First-principles data

## ZrAuGa in F-43m, temperature: 900, bands: hse06, carriers: holes, doping: 19
AMSET without the carriers' screening of phonons (r²SCAN's bands fitted to HSE06's, with spin-orbit coupling) results
Fröhlich scattering fraction for holes in the impurity-free crystal at 900 K: 66 %
inverse hole lifetime due to polar phonons in the impurity-free crystal at 900 K: 35.4 per ps
AMSET electrical conductivity at 900 K for a hole concentration of 10¹⁹ cm⁻³: 38 S/cm
AMSET-predicted Seebeck coefficient α at nh = 10¹⁹ cm⁻³ and T = 900 K: 397 μV/K

## MgAgSb in I-4c2, temperature: 900, bands: hse06, carriers: holes, doping: 19
AMSET without the carriers' screening of phonons (r²SCAN's bands fitted to HSE06's, with spin-orbit coupling) results
Fröhlich scattering fraction for holes in the impurity-free crystal at 900 K: 80 %
inverse hole lifetime due to polar phonons in the impurity-free crystal at 900 K: 70.1 per ps
AMSET electrical conductivity at 900 K for a hole concentration of 10¹⁹ cm⁻³: 256 S/cm
AMSET-predicted Seebeck coefficient α at nh = 10¹⁹ cm⁻³ and T = 900 K: 58 μV/K